crystal & system & method & remark & result \\
\hline
an O vacancy in amorphous InGaZnO4 & 168-atom sample no. 8 & DD-PBE0 + transition-state theory with r²SCAN prefactors & a learned potential made the glass; not checked against measurements; corrected for the glass's own relaxation; a lower path may be missing & log10 of the defect diffusion coefficient in cm²/s for charge state +2 at 100 °C -20.8; log10 of the defect diffusion coefficient in cm²/s for charge state +2 at 200 °C -16.6; log10 of the defect diffusion coefficient in cm²/s for charge state +2 at 300 °C -13.9; log10 of the defect diffusion coefficient in cm²/s for charge state +2 at 400 °C -12.1 \\
V_O defect in amorphous In-Ga-Zn oxide, In/Ga/Zn = 2/3/1 & sample #3, 174 atoms & HISS + transition-state theory with r²SCAN prefactors & a learned potential made the glass; not checked against measurements & log₁₀ D$_{eff}$ (cm² s⁻¹) at 100 °C, accounting for trapping in charge state 0, with the Fermi level at the conduction-band minimum -29.3; log₁₀ D$_{eff}$ (cm² s⁻¹) at 200 °C, accounting for trapping in charge state 0, with the Fermi level at the conduction-band minimum -23.1; log₁₀ D$_{eff}$ (cm² s⁻¹) at 300 °C, accounting for trapping in charge state 0, with the Fermi level at the conduction-band minimum -19.1; log₁₀ D$_{eff}$ (cm² s⁻¹) at 400 °C, accounting for trapping in charge state 0, with the Fermi level at the conduction-band minimum -16.3 \\
H_i in a-In-Ga-O (In:Ga = 3:1) & sample #3, 180 atoms & DD-PBE0 + transition-state theory with r²SCAN prefactors & a learned potential made the glass; the activation energy is too high, to judge by measurements & log10 of the defect diffusion coefficient in cm²/s for charge state +1 at 100 °C -17.3; log10 of the defect diffusion coefficient in cm²/s for charge state +1 at 200 °C -13.9; log10 of the defect diffusion coefficient in cm²/s for charge state +1 at 300 °C -11.7; log10 of the defect diffusion coefficient in cm²/s for charge state +1 at 400 °C -10.2 \\
V_O in a-In-Ga-O (In:Ga = 1:5) & mean across samples & HSE06 (relaxed in HSE06) + transition-state theory with r²SCAN prefactors & a learned potential made the glass; not checked against measurements & log₁₀ D$_{eff}$ (cm² s⁻¹) at 100 °C, accounting for trapping in charge state 0, with the Fermi level at the conduction-band minimum -25.1; log₁₀ D$_{eff}$ (cm² s⁻¹) at 200 °C, accounting for trapping in charge state 0, with the Fermi level at the conduction-band minimum -20.0; log₁₀ D$_{eff}$ (cm² s⁻¹) at 300 °C, accounting for trapping in charge state 0, with the Fermi level at the conduction-band minimum -16.7; log₁₀ D$_{eff}$ (cm² s⁻¹) at 400 °C, accounting for trapping in charge state 0, with the Fermi level at the conduction-band minimum -14.4 \\
an O vacancy in amorphous In-Ga oxide (In:Ga = 2:1) & mean over samples & r²SCAN + transition-state theory & a learned potential made the glass; not checked against measurements & log₁₀ D$_{eff}$ (cm² s⁻¹) at 100 °C, accounting for trapping in charge state 0, with the Fermi level at the conduction-band minimum -18.1; log₁₀ D$_{eff}$ (cm² s⁻¹) at 200 °C, accounting for trapping in charge state 0, with the Fermi level at the conduction-band minimum -14.5; log₁₀ D$_{eff}$ (cm² s⁻¹) at 300 °C, accounting for trapping in charge state 0, with the Fermi level at the conduction-band minimum -12.2; log₁₀ D$_{eff}$ (cm² s⁻¹) at 400 °C, accounting for trapping in charge state 0, with the Fermi level at the conduction-band minimum -10.6 \\
V_O in a-Ga-Zn-O (Ga:Zn = 5:1) & mean across samples & r²SCAN + transition-state theory & a learned potential made the glass; not checked against measurements & log10 of the defect diffusion coefficient in cm²/s for charge state +2 at 100 °C -22.9; log10 of the defect diffusion coefficient in cm²/s for charge state +2 at 200 °C -18.3; log10 of the defect diffusion coefficient in cm²/s for charge state +2 at 300 °C -15.3; log10 of the defect diffusion coefficient in cm²/s for charge state +2 at 400 °C -13.3 \\
H_i defect in amorphous In-Ga-Zn oxide, cation ratio In:Ga:Zn = 3:1:2 & mean across samples & HSE06 (relaxed in HSE06) + transition-state theory with r²SCAN prefactors & a learned potential made the glass; the activation energy is too high, to judge by measurements & log10 of the defect diffusion coefficient in cm²/s for charge state +1 at 100 °C -18.0; log10 of the defect diffusion coefficient in cm²/s for charge state +1 at 200 °C -14.5; log10 of the defect diffusion coefficient in cm²/s for charge state +1 at 300 °C -12.2; log10 of the defect diffusion coefficient in cm²/s for charge state +1 at 400 °C -10.6 \\
V_O in a-In-Zn-O (In:Zn = 1:2) & sample #4, 156 atoms & HSE06 (relaxed in HSE06) + transition-state theory with r²SCAN prefactors & a learned potential made the glass; not checked against measurements & log10 of the defect diffusion coefficient in cm²/s for charge state +2 at 100 °C -16.7; log10 of the defect diffusion coefficient in cm²/s for charge state +2 at 200 °C -13.7; log10 of the defect diffusion coefficient in cm²/s for charge state +2 at 300 °C -11.8; log10 of the defect diffusion coefficient in cm²/s for charge state +2 at 400 °C -10.4 \\
V_O in a-Ga-Zn-O (Ga:Zn = 1:5) & mean across samples & DD-PBE0 + transition-state theory with r²SCAN prefactors & a learned potential made the glass; not checked against measurements & log₁₀ D$_{eff}$ (cm² s⁻¹) at 100 °C, accounting for trapping in charge state 0, with the Fermi level at the conduction-band minimum -35.6; log₁₀ D$_{eff}$ (cm² s⁻¹) at 200 °C, accounting for trapping in charge state 0, with the Fermi level at the conduction-band minimum -28.3; log₁₀ D$_{eff}$ (cm² s⁻¹) at 300 °C, accounting for trapping in charge state 0, with the Fermi level at the conduction-band minimum -23.5; log₁₀ D$_{eff}$ (cm² s⁻¹) at 400 °C, accounting for trapping in charge state 0, with the Fermi level at the conduction-band minimum -20.1 \\
V_O defect in amorphous In-Ga-Zn oxide, In/Ga/Zn = 1/2/1 & sample #2, 171 atoms & HSE06 (relaxed in HSE06) + transition-state theory with r²SCAN prefactors & a learned potential made the glass; not checked against measurements; corrected for the glass's own relaxation & log₁₀ D$_{eff}$ (cm² s⁻¹) at 100 °C, accounting for trapping in charge state 0, with the Fermi level at the conduction-band minimum -18.7; log₁₀ D$_{eff}$ (cm² s⁻¹) at 200 °C, accounting for trapping in charge state 0, with the Fermi level at the conduction-band minimum -15.3; log₁₀ D$_{eff}$ (cm² s⁻¹) at 300 °C, accounting for trapping in charge state 0, with the Fermi level at the conduction-band minimum -13.1; log₁₀ D$_{eff}$ (cm² s⁻¹) at 400 °C, accounting for trapping in charge state 0, with the Fermi level at the conduction-band minimum -11.6 \\
H_i defect in amorphous In-Ga-Zn oxide, cation ratio In:Ga:Zn = 2:1:2 & sample #1, 161 atoms & HSE06 (relaxed in HSE06) + transition-state theory with r²SCAN prefactors & a learned potential made the glass; the activation energy is too high, to judge by measurements & log10 of the defect diffusion coefficient in cm²/s for charge state +1 at 100 °C -16.1; log10 of the defect diffusion coefficient in cm²/s for charge state +1 at 200 °C -12.8; log10 of the defect diffusion coefficient in cm²/s for charge state +1 at 300 °C -10.7; log10 of the defect diffusion coefficient in cm²/s for charge state +1 at 400 °C -9.3 \\
interstitial H in amorphous In-Ga-Zn oxide (In:Ga:Zn = 4:1:1) & mean over samples & r²SCAN + transition-state theory & a learned potential made the glass; the activation energy is too high, to judge by measurements & log₁₀ D$_{eff}$ (cm² s⁻¹) at 100 °C, accounting for trapping in charge state -1, with the Fermi level at the conduction-band minimum -18.6; log₁₀ D$_{eff}$ (cm² s⁻¹) at 200 °C, accounting for trapping in charge state -1, with the Fermi level at the conduction-band minimum -15.0; log₁₀ D$_{eff}$ (cm² s⁻¹) at 300 °C, accounting for trapping in charge state -1, with the Fermi level at the conduction-band minimum -12.7; log₁₀ D$_{eff}$ (cm² s⁻¹) at 400 °C, accounting for trapping in charge state -1, with the Fermi level at the conduction-band minimum -11.0 \\
V_O defect in amorphous In-Ga-Zn oxide, In/Ga/Zn = 1/3/6 & mean across samples & HISS + transition-state theory with r²SCAN prefactors & a learned potential made the glass; not checked against measurements & log₁₀ D$_{eff}$ (cm² s⁻¹) at 100 °C, accounting for trapping in charge state 0, with the Fermi level at the conduction-band minimum -32.6; log₁₀ D$_{eff}$ (cm² s⁻¹) at 200 °C, accounting for trapping in charge state 0, with the Fermi level at the conduction-band minimum -25.9; log₁₀ D$_{eff}$ (cm² s⁻¹) at 300 °C, accounting for trapping in charge state 0, with the Fermi level at the conduction-band minimum -21.5; log₁₀ D$_{eff}$ (cm² s⁻¹) at 400 °C, accounting for trapping in charge state 0, with the Fermi level at the conduction-band minimum -18.4 \\
V_O defect in amorphous In-Ga-Zn oxide, In/Ga/Zn = 1/1/2 & sample #4, 162 atoms & HSE06 (relaxed in HSE06) + transition-state theory with r²SCAN prefactors & a learned potential made the glass; not checked against measurements; corrected for the glass's own relaxation & log10 of the defect diffusion coefficient in cm²/s for charge state +2 at 100 °C -15.4; log10 of the defect diffusion coefficient in cm²/s for charge state +2 at 200 °C -12.6; log10 of the defect diffusion coefficient in cm²/s for charge state +2 at 300 °C -10.9; log10 of the defect diffusion coefficient in cm²/s for charge state +2 at 400 °C -9.6 \\
V_O defect in amorphous In-Ga-Zn oxide, In/Ga/Zn = 1/1/4 & mean across samples & HISS + transition-state theory with r²SCAN prefactors & a learned potential made the glass; not checked against measurements & log₁₀ D$_{eff}$ (cm² s⁻¹) at 100 °C, accounting for trapping in charge state 0, with the Fermi level at the conduction-band minimum -28.7; log₁₀ D$_{eff}$ (cm² s⁻¹) at 200 °C, accounting for trapping in charge state 0, with the Fermi level at the conduction-band minimum -22.7; log₁₀ D$_{eff}$ (cm² s⁻¹) at 300 °C, accounting for trapping in charge state 0, with the Fermi level at the conduction-band minimum -18.8; log₁₀ D$_{eff}$ (cm² s⁻¹) at 400 °C, accounting for trapping in charge state 0, with the Fermi level at the conduction-band minimum -16.1 \\
V_O defect in amorphous In-Ga-Zn oxide, In/Ga/Zn = 3/1/1 & sample #8, 168 atoms & HSE06 (relaxed in HSE06) + transition-state theory with r²SCAN prefactors & a learned potential made the glass; not checked against measurements & log10 of the defect diffusion coefficient in cm²/s for charge state +2 at 100 °C -23.0; log10 of the defect diffusion coefficient in cm²/s for charge state +2 at 200 °C -18.5; log10 of the defect diffusion coefficient in cm²/s for charge state +2 at 300 °C -15.7; log10 of the defect diffusion coefficient in cm²/s for charge state +2 at 400 °C -13.7 \\